First-principles data

trigonal Zr2Pd4ZnAl [P-3m1], In substitutional on Pd (next to 4 Pd, 3 Zn and 4 Zr), on 1 of 16 sublattice sites by r²SCAN -> substitutional energy 0.96 eV